DFT results

Compound & Symmetry & Case & Method & DOS near E$_F$ (about ±0.2 eV) [states/eV per atom] \\
\hline
TiV3Al2C2 & P3m1 & (11-20) surface, 7.3 Å film & revPBE & 0.656 \\